{"compound": "amorphous HfO2 with 6.7×10¹⁴ OH/cm²", "system": "reaction O-[C4H12NSi]* + Hf(OiPr)4 → O-Hf(OiPr)3* + [C4H12NSi]OiPr (Hf(OiPr)4 = tetraisopropoxohafnium) at a full inhibitor layer of bis(dimethylamino)dimethylsilane (bound by SiMe2(NMe2)2 + H* → SiC4H12N* + C2H7N; 1.7 per nm²), 1.19 nm² periodic slab, gas held at 10 Pa", "method": "transition-state theory on r²SCAN+rVV10", "remark": "not checked against measurements; crowded by its periodic images; one patch of a glass that a learned potential made; with estimated vibrations", "log10 of the net rate per site in s⁻¹ at 150 °C, ignoring competing reactions": -16.8, "log10 of the net rate per site in s⁻¹ at 250 °C, ignoring competing reactions": -14.5, "log10 of the net rate per site in s⁻¹ at 350 °C, ignoring competing reactions": -12.9}
{"compound": "(0001) surface of β-Si3N4 bearing 6.0 Si-H bonds and 6.0 NH groups per square nanometer", "system": "reaction Si-H* + Ru(EtCp)2 → Si-Ru(EtCp)* + EtCpH (Ru(EtCp)2 = bis(ethylcyclopentadienyl)ruthenium), slab cell with a surface area of 1.50 nm²", "method": "ωB97M-V//r²SCAN+rVV10", "remark": "r2SCAN+rVV10 missed its lab check on barriers", "energy barrier with respect to the adsorbed state [eV]": 3.18, "apparent activation energy relative to the separated reactants [eV]": 2.29}
{"compound": "uncovered t-W2N(001), β-Mo2N prototype", "system": "reaction Ru(tmm)(CO)3 → Ru(tmm)(CO)2* + CO* (Ru(tmm)(CO)3 = tricarbonyl(trimethylenemethane)ruthenium), 1.46 nm² periodic slab, gas held at 10 Pa", "method": "transition-state theory on rev-vdW-DF2//r²SCAN+rVV10", "remark": "this method missed its lab check on sticking probabilities; an unconfirmed saddle; its electronic state is in doubt; the adsorbed molecule has a nearly broken bond; the saddle may be that of another motion; the slab has a lower form; with estimated vibrations", "log10 of the first-order rate constant for reaction of the adsorbed species, in s⁻¹, at 250 °C": 6.4}
{"compound": "(0001) facet of hexagonal La2O3 bearing 10.0 hydroxyl (OH) groups per square nanometer", "system": "reaction Ru(tmm)(CO)3 → Ru(tmm)(CO)2* + CO (Ru(tmm)(CO)3 = tricarbonyl(trimethylenemethane)ruthenium) at a full inhibitor layer of aniline (bound by aniline + OH* → C6H6N* + H2O; 3.3 per nm²), 1.20 nm² periodic slab, gas held at 10 Pa", "method": "transition-state theory on r²SCAN+rVV10", "remark": "not checked against measurements; from a constrained structure, not a true saddle; the final products' energy is unknown; the slab has a lower form; the surface has many forms, and lower ones may exist; with estimated vibrations", "log10 of the net rate per site in s⁻¹ at 150 °C, ignoring competing reactions": -39.3, "log10 of the net rate per site in s⁻¹ at 250 °C, ignoring competing reactions": -32.0, "log10 of the net rate per site in s⁻¹ at 350 °C, ignoring competing reactions": -27.1}